DFT results

r2SCAN+rVV10 gives the band of the antisymmetric C-H stretch of CH3 bonded to three Mo (one mode per cell) at the reacting site after the step OMe* → O* + CH3* (earlier: OMe is adsorbed alone) on adsorbate-free Mo(110) (supercell cross-section 1.1 nm²) (remark: not checked against measurements; the product may have lower forms) an IR intensity per cell with the field normal to the surface of 0.0 km/mol.
DFT (r2SCAN) gives a Zn atom (bonded to 4 O; to 5 O without the defect; 2.27 Å from the defect) at an O vacancy (charge +2; the missing O was bonded to 1 In and 3 Zn; nearest metals Zn at 2.2 Å, In at 2.2 Å, Zn at 2.3 Å, Zn at 2.3 Å and In at 2.8 Å) in amorphous In-Ga-Zn oxide (In:Ga:Zn = 5:1:3) (remark: such values missed their lab check; a learned potential made the glass) a nuclear quadrupole coupling constant C_Q of ⁶⁷Zn of 12.5 MHz and an electric field gradient asymmetry parameter of 0.73.
HSE06-D3(BJ)//r2SCAN+rVV10 predicts that the etch step (*Ge)(*GeH)GeBr2 → the surface without it + GeBr2(g) (GeBr2 leaving; once the site has reacted with 1 HBr) on Ge(110) surface with each topmost Ge atom bonded to one H atom (supercell cross-section 1.36 nm²) (remark: its k-points omit Γ, so the gap may be too wide) has a calculated electronic gap of the starting thin slab model, counting surface states of 1.83 eV, a slab HOMO energy vs. vacuum before the reaction step of -5.56 eV, a slab LUMO energy vs. vacuum before the reaction step of -3.73 eV, a calculated electronic band gap of the thin slab model at the end of the step, including surface states, with any evolved gas removed of 1.76 eV, a position of the slab's highest occupied electronic level after the step and loss of any gaseous product (vacuum level set to zero) of -5.18 eV and a bottom of the slab's unoccupied states relative to vacuum at the end of the step, with any evolved gas removed of -3.42 eV.
DD-PBE0 on HSE06 geometries gives the gallium–magnesium complex (Ga_Si–Mg_Si) in low quartz (silicon dioxide) (charge 0, spin 1/2, about C1 symmetry, nucleus: Si with 4 O at 1.56 to 1.66 Å, 4.26 Å from the atom with the most spin) (remark: the isotropic part lacks core polarization) an isotropic hyperfine interaction with the ²⁹Si nucleus of -0.48 MHz and an axial spin-dipolar term b of the ²⁹Si A-tensor (A∥ = a_iso + 2b) of -0.25 MHz.
rev-vdW-DF2 predicts that Si2H6 adsorbed on Si-terminated tetragonal WSi2(112) precovered with 12.9 O per nm² (1.24 nm² cell) (remark: the surface itself rearranges; may include a further rebuilding of the surface) has a smallest bond length between H of the adsorbate and Si of the surface of 1.89 Å, a longest Si–H bond in the adsorbed species of 1.55 Å and a Si–Si bond distance in the adsorbate of 2.35 Å.
hybrid DFT (HSE06) predicts that Ge migration by the vacancy mechanism in 3C-SiC in F-43m (path: the lowest for long-range travel, on Si's site, paired with a vacancy of Si, charge -1) (remark: a change of spin could lower the barrier; not checked against measurements) has a migration energy barrier of 3.69 eV.
ωB97M-V//PBE0-D3(BJ) gives the gas-phase reaction MoCl5(AsH3) → MoCl5 + AsH3 (remark: this method missed its lab check) a G(products) − G(reactants) at 298 K and 1 bar of -1 kJ/mol, a G(products) − G(reactants) at 500 K and 1 bar of -32 kJ/mol and a G(products) − G(reactants) at 700 K and 1 bar of -62 kJ/mol.
RPBE on rescaled r2SCAN geometries gives an additional Cl atom in a-W2N (single-cell value, strongest binding site, W neighbor distances 2.37/2.46/2.60/2.69 Å, w/o ZPE) (remark: not checked against measurements; a most stable site has a host atom moved to another place, and a lower one may have been missed; a learned potential made the glass) a lowest site solution energy per atom referenced to gaseous Cl2 of 0.93 eV.
rev-vdW-DF2 predicts that Al(CH3CH(CH2)CH3)(Me-amd) adsorbed on Al-terminated NiAl(100) (Me-amd: N,N'-dimethylacetamidinate) (remark: this method missed its lab check) has a formation energy taking Al(s), CH4(g), NH3(g) and H2(g) as the reference states of 2.98 eV.
RPBE//rev-vdW-DF2 gives the reaction CO* → C* + O* on Si-terminated NbSi2(10-12) precovered with 11.7 O per nm² (cell cross-section 1.53 nm^2) (remark: the surface itself rearranges; the layer rearranges into a higher form than its reference, and a lower one may exist; the layer has a lower arrangement that the search missed; may include a further rebuilding of the surface) an activation barrier relative to the adsorbed reactant of 0.75 eV.
RPBE//rev-vdW-DF2 gives the reaction Rh(acac)(cod)* → Rh(cyclo[CCH2CH2CHCHCH2CH2CH])(acac)* + H* on Rh(211) precovered with 7.9 NH per nm² (1.78 nm² cell, acac: acetylacetonate, cod: 1,5-cyclooctadiene) (remark: the surface itself rearranges; the layer rearranges into a higher form than its reference, and a lower one may exist; the reactant is unbound in this method, so this means little) an activation barrier relative to the adsorbed reactant of 2.08 eV.
r2SCAN ΔSCF on r2SCAN+rVV10 geometries predicts that a C atom (in a molecule with no bond to the surface; bonded to 3 H and Si; one of 3 alike) of intact adsorbed SiMe3(OEt) on hydroxylated α-Al2O3(0001), with 15.3 bridging OH per nm² (coverage 0.73 per nm²) (remark: not checked against measurements) has a core-level C 1s binding-energy shift (relative to C bonded to 3 H and Si in gaseous SiMe3(OEt)) of -0.78 eV, an initial-state part of the C 1s shift (relative to C bonded to 3 H and Si in gaseous SiMe3(OEt)) of 0.06 eV and a final-state (screening) part of the C 1s shift (relative to C bonded to 3 H and Si in gaseous SiMe3(OEt)) of -0.84 eV.